Computed values

formula & theory & remark & work of adhesion W_adh for rigid separation [J m⁻²] & monolayer–substrate separation [Å] & WF of the contact [eV] & vacuum level change (sheet-covered minus bare surface) [eV] \\
\hline
monolayer MoSe2 on Ti(11-20) & r2SCAN+rVV10 & the sheet didn't stay whole & 3.621 & 1.964 & 3.288 & 1.423 \\
TiS₂ contact to ML MoS₂ & r2SCAN+rVV10 & - & 0.282 & 3.299 & 5.981 & -0.158 \\
graphite contact to ML WS₂ & r2SCAN+rVV10 & - & 0.342 & 3.393 & 4.317 & 0.230 \\
monolayer PtS2 on NiTe2 & r2SCAN+rVV10 & - & 0.297 & 3.301 & 4.665 & 0.326 \\
In (101) contact to ML MoSe₂ & r2SCAN+rVV10 & - & 0.454 & 3.227 & 3.916 & 0.262 \\
monolayer PtSe2 on WSi2(110) & r2SCAN+rVV10 & - & 1.213 & 2.581 & 4.266 & 0.624 \\
Ag (111) contact to ML SnO & r2SCAN+rVV10 & - & 0.815 & 2.531 & 4.525 & -0.957 \\
W (110) contact to ML GaTe & r2SCAN+rVV10 & - & 1.310 & 2.58 & 4.930 & -0.688 \\
CoSi₂ (110) contact to ML GaS & r2SCAN+rVV10 & - & 0.478 & 2.658 & 5.060 & -0.821 \\
monolayer PdSe2 on VS2 & r2SCAN+rVV10 & - & 0.291 & 3.113 & 5.667 & -0.294 \\
Ti (112̄0) contact to ML α-In₂Se₃ (octahedral In down) & r2SCAN+rVV10 & the sheet didn't stay whole & 6.627 & 0.865 & 3.318 & 1.138 \\
Pt (111) contact to ML MoS₂ & r2SCAN+rVV10 & - & 1.099 & 2.388 & 5.855 & -0.760 \\